Simulation summary

Task: estimate the r²SCAN result for an O atom (bonded to 2 Ga and 1 Zn; 2.95 Å from the defect) at interstitial H (charge -1; as H on metal; nearest metals Ga at 1.6 Å, Zn at 2.0 Å, Ga at 2.6 Å, Zn at 3.1 Å and In at 3.2 Å) in a-InGaZnO4 (low density, 5.53 g/cc) (remark: not checked against measurements; a learned potential made the glass; usually not the lowest form at this charge; without the cell's charged background, about 0.2 eV higher per unit of positive charge; with the core hole its sign may differ).
Answer: initial-state contribution to the O 1s binding energy shift from the average over O atoms in the defect-free film -0.65 eV and change in the atom's initial-state O 1s binding energy on introducing the defect -0.25 eV

Q: What does ωB97M-V//ωB97X-D3(BJ) give for the gas-phase ion-pair formation e⁻ + GeH2Br → GeH2⁺ (as loosely held pieces) + Br⁻ + e⁻ (remark: not checked against measurements)?
A: The thermochemical threshold at 0 K is 7.84 eV.

Task: estimate the optB88-vdW//rev-vdW-DF2 result for SiN adsorbed on the (10-12) facet of NbSi2 with Si as the terminating layer (remark: the same calculation in rev-vdW-DF2 missed its lab check).
Answer: formation energy referenced to gas-phase NH3, SiH4 and H2 -1.18 eV

Task: estimate the HSE06 on r2SCAN geometries result for a Zn atom (neighbours O at 1.88, 1.97 and 2.01 Å; nearest metal Zn at 2.81 Å; 1.7 Å from the defect) at an O vacancy (charge +1; the missing O was bonded to 1 Ga and 3 Zn; nearest metals Zn at 1.6 Å, Zn at 1.7 Å, Zn at 2.4 Å, Ga at 3.1 Å and Ga at 3.3 Å) in a-GaZnO (Ga:Zn = 1:1) (remark: not checked against measurements; a learned potential made the glass; the isotropic part lacks core polarization; this form is never the stable one in HSE06).
Answer: isotropic ⁶⁷Zn hyperfine coupling constant 284 MHz, ⁶⁷Zn HFC tensor principal value of least magnitude 271 MHz, intermediate-magnitude principal value of the ⁶⁷Zn hyperfine tensor 273 MHz and ⁶⁷Zn hyperfine coupling Azz (largest-magnitude principal value) 307 MHz

Task: estimate the HSE06 on r2SCAN geometries result for an O atom (bonded to 3 In at 2.07 to 2.12 Å) in amorphous indium gallium zinc oxide with an atomic ratio of In:Ga:Zn = 2:1:1 (pristine, quenched model 4) (remark: such values missed their lab check; a learned potential made the glass).
Answer: C_Q(¹⁷O) -3.87 MHz

Task: estimate the LAK + Boltzmann transport with a constant mean free path result for ScOsGe (space group P-62m) (structure optimized with r2SCAN) (remark: the same calculation in r2SCAN missed its lab check; may not be converged; so anisotropic that a polycrystal's value can lie far from the mean; numerically unsure, as it hardly conducts in one direction).
Answer: nH(295 K) from the magnitude of the mean Hall coefficient 0.551 ×10²² cm⁻³

Q: What does r2SCAN on r2SCAN+rVV10 geometries give for an unsupported (101) nanosheet comprising 5 cationic layers of t-HfO2 (P42/nmc) (indexed with a = 3.6 Å, b = 3.6 Å, c = 5.2 Å, coverage of 3 NH3 per 45 Å² on each surface) (remark: not checked against measurements; it may have no barrier to the lower form; sensitive to the arrangement of H; only metastable)?
A: The absolute value of the vacuum-level discontinuity across the film is 0.00 eV.

Q: What does ωB97M-V//ωB97X-D3(BJ) give for the product complex of the gas-phase reaction CoCp(CO)2 + Si(NH2)4 → Co(NHSi(NH2)3)(CO)2 + CpH (singlet; second reactant: a molecular model of an amino group; surface modeled: silicon nitride) (remark: not checked against measurements)?
A: The 298 K enthalpy referenced to the isolated reactants is 84.3 kJ/mol.

Task: estimate the RPBE on r2SCAN+rVV10 geometries result for one Li adatom on freestanding perfect h-BN monolayer with the in-plane lattice expanded by 4% biaxially (remark: the same calculation in r2SCAN+rVV10 missed its lab check).
Answer: adsorption energy at the most stable site, relative to the isolated atom (positive = bound) -0.05 eV and saddle-point energy for permeation relative to the free atom 5.40 eV

Q: What does PBEsol on rescaled r2SCAN geometries give for a freestanding (110) thin film (t = 1.9 nm) of RuAl (ruthenium aluminide) (space group Pm-3m) (9 atomic planes, ordered array of 7.9 H adatoms per nm² on the upper surface) (remark: not checked against measurements)?
A: The adsorption energy per H atom relative to ½ H2 (negative = bound, no ZPE) is -0.92 eV.

Task: estimate the r2SCAN+rVV10 result for Pca2_1 ZrO2:Mo with 6.25% Mo and 3.12% charge-compensating vacancies, both on the cation sublattice (fully relaxed, single Zr29Mo2O64 SQS).
Answer: average dynamical charge of Mo, Born (transverse) 6.49 e, average dynamical charge of Zr, Born (transverse) 5.41 e and average dynamical charge of O, Born (transverse) -2.66 e

Q: What does HSE06-D3(BJ)//r2SCAN+rVV10 with a ωB97M-V cluster correction give for the reaction N-H* + SiHCl3 → N-SiCl3* + H2 (first ligand exchange) on β-Si3N4(0001) with NH2 at 6.0 × 10¹⁴ cm⁻² and NH at 6.0 × 10¹⁴ cm⁻² (calculated in a cell of 1.50 square nanometers) (remark: not checked against measurements)?
A: The adsorption energy E_ads of the reactant (negative = exothermic) is -0.72 eV, the E_rxn (non-interacting reactants to non-interacting products) is -1.16 eV, the ΔE_rxn from separated reactants to products still adsorbed on the surface is -1.24 eV and the energy required to desorb the gaseous product is 0.08 eV.